DFT results

Q: What does r2SCAN+rVV10 give for the band of the Si-O stretch of O bonded to Si and Y (the lower in wavenumber of 2 such; one mode per cell) at the reacting site after the step Y-O-H* + HfCl4 → Y-O-HfCl3* + HCl (earlier: YCp3 binds at O-H and loses Cp as CpH, then H2O replaces the grafted group's Cp with OH, releasing CpH (twice)) on α-cristobalite SiO2(101) surface with 4.9 single silanol groups per nm² (1.6 nm² cell) (remark: such values missed their lab check in r2SCAN+rVV10; one OH had gained or lost an atom beforehand, which the equation doesn't show; the product may have lower forms)?
A: The ω_harm is 1030 cm^-1 and the harmonic frequency ω of the deuterated analog (D for H) is 1029 cm^-1.

Task: estimate the GGA-PBEsol result for the band of the bend of OH bonded to three Al (the lower in wavenumber of 2 such; 3 modes per cell) at the reacting site before the step O-H* + SiMe3(NMe2) → O-SiMe3* + HNMe2 on surface-hydroxylated α-Al2O3(1-102) with both non-bridging (4.1 nm⁻²) and bridging (4.1 nm⁻²) OH (1.2 nm² cell) (remark: such values missed their lab check in r2SCAN+rVV10).
Answer: intensity-weighted band centre (harmonic) 1146 cm^-1